Calculated properties

Within ωB97X-D3(BJ), the transition state of the gas-phase silylation B(CH3)3 + SiH4 → CH3B(CH3)SiH3 + CH4 (singlet path) is found to have a H-C distance (forming bond) of 1.40 angstrom and a H–C Mayer bond order (forming bond) of 0.38.
Within ωB97X-D3(BJ), the gas-phase addition TS for MoO2F2 + HCHO → Mo(HCOO)(OH)F2 (triplet path, step 1 of 2) is found to have a r(H–C) of the scissile bond of 1.10 angstrom, a H–C Mayer BO (bond cleaved in the reaction) of 0.93, a d(H–O) for the bond formed by the reaction of 2.97 angstrom, a bond order (Mayer) of the H–O bond formed on going from reactants to products of 0.00, a d(C–O) for the bond formed by the reaction of 2.04 angstrom and a bond order (Mayer) of the C–O bond formed on going from reactants to products of 0.27.
the gas-phase reaction Ru(C2H5)Cp(CO)2 + C6H5OH → Ru(OC6H5)(C2H5)(CO)2 + CpH (second reactant: a molecular model of a phenolic hydroxyl; surface modeled: an oxidised carbon mask, or a resist) was studied in ωB97X-D3(BJ), where its newly formed H–C bond distance in product 2 equals 1.11 angstrom and its Mayer bond index for the H-C bond formed in the second product equals 0.92.
Within ωB97X-D3(BJ), the transition state of the gas-phase silylation WH2Cp2 + SiH4 → WH2(SiH3)Cp + CpH (triplet path) is found to have a H-C distance (forming bond) of 1.65 angstrom and a H–C Mayer bond order (forming bond) of 0.28.
the gas-phase TS for protolytic formation of Ga(HCOO)(CH3)2 from Ga(CH3)3 and HCOOH with release of CH4 (singlet path) was studied in ωB97X-D3(BJ), where its H-C distance (forming bond) equals 1.44 angstrom and its H–C Mayer bond order (forming bond) equals 0.44.
the product complex of the gas-phase reaction Hf(CH3)2Cp2 + SiH(OSiH3)3 → Hf(Si(OSiH3)3)(CH3)2Cp + CpH (singlet; second reactant: a molecular model of a hydride; surface modeled: silica) was studied in ωB97X-D3(BJ), where its d(H–C) for the bond formed by the reaction equals 1.10 angstrom and its bond order (Mayer) of the H–C bond formed on going from reactants to products equals 0.91.
the reactant complex of the gas-phase protolysis Ru(C2H5)Cp(CO)2 + HCOOH → Ru(C2H5)(HCOO)(CO)2 + CpH (singlet) was studied in ωB97X-D3(BJ), where its d(H–C) for the bond formed by the reaction equals 2.86 angstrom and its bond order (Mayer) of the H–C bond formed on going from reactants to products equals 0.02.
Within ωB97X-D3(BJ), the reactant complex of the gas-phase reaction MoH2Cp2 + Si(OH)4 → MoH2(OSi(OH)3)Cp + CpH (singlet; second reactant: a molecular model of a silanol, in a model with no Si-H; surface modeled: silica) is found to have a d(H–C) for the bond formed by the reaction of 2.76 angstrom and a bond order (Mayer) of the H–C bond formed on going from reactants to products of 0.00.